Simulation summary

crystal; symmetry; case; functional; remark; electron effective mass [m_e]
BiSb7O14; P1; -; TPSS; -; 0.88
Al8P5Bi2As; Pm; -; HLE17; doubtful; 0.30
ZrSn2S6; P-31m; sheet, 2 layers; GLLB-SC; -; 0.43
Ag1 Cu2 In1 O8 P2; C2/m; -; DFT-PBEsol; -; 0.56
Hg2 S1 Te3 Zn2; Cm; -; DFT-r2SCAN; doubtful: the gap is so narrow that the bands may be inverted; 0.04
Hg2 Mg1 Se1 Te3 Zn1; Pmm2; -; PBEsol+D3(BJ); doubtful: the gap is so narrow that the bands may be inverted; 0.03
Y3SbO6; R-3; -; DFT-r2SCAN; -; 2.79
AlSiTe; R-3m; sheet, 1 layer; rVV10; doubtful; 0.11
Sc2In2Al2GaN7; Cm; -; DFT-PBEsol; -; 1.01
Sr4SbBr5; C2/m; -; HISS; -; 0.46
Ba1 S1 Se5 Ta2; Cm; -; DFT-PBEsol; doubtful; 1.09
ordered InTe₀.₅S₀.₅; R3m; -; DFT (LDA); -; 0.16
magnesium orthogermanate (Mg₂GeO₄); Fddd; -; rev-vdW-DF2; -; 0.34
Zn3AsPO8; P1; -; DFT-r2SCAN; -; 0.39
Pb4 S4 Se1 Sr1; Imm2; -; DFT-r2SCAN; doubtful; 0.40
ordered RbI₀.₂₅Cl₁.₇₅; Amm2; -; r2SCAN-L; doubtful; 1.93
ordered Ba₀.₂₅Sr₀.₇₅O₂; Immm; -; r2SCAN+D3(BJ); -; 0.60
Hf3 S2 Se8 Zr2; Cm; 2D form, thickness of 2 layers; r2SCAN+rVV10; doubtful; 0.40
CsLaTe2; R-3m; -; BEEF-vdW; -; 0.66
Au1 B1 S2; P2₁; -; mBJ; -; 0.68
Ba2 F1 O3 Y1; P4/nmm; -; BLYP; -; 0.42
carbon dioxide (CO₂); C2; -; mTASK; doubtful; 1.71
CdHgZn₃S₅ (cadmium mercury zinc sulfide); Pm; -; DFT-PBEsol; -; 0.12
Al4 In4 S1 Se7; Pm; -; DFT-HSE06; -; 0.27
Ag2 B2 Se3 Te1; P1; -; DFT (LDA); -; 0.21
Pb5SnTe6; C2/m; -; WC; doubtful; 0.13
S4 Sb6 Se2 Te3; Cm; 2D form, 1-layer-thick film; HSE12s; -; 0.14
As1 P5; Cm; 2D form, thickness of 2 layers; DFT (LDA); -; 0.17
BaSrMn₂F₁₂ (barium strontium manganese fluoride); R3̄m; -; SOGGA11; -; 6.26
MgBeSn₂As₄ (magnesium beryllium tin arsenide); I4̄; -; r2SCAN+D3(BJ); doubtful; 0.10
P1 Sb1 Sr2 Zn1; Ima2; -; AM05; -; 0.71
HfZr2S3Se3; R3; sheet, 2 layers; rVV10; -; 0.46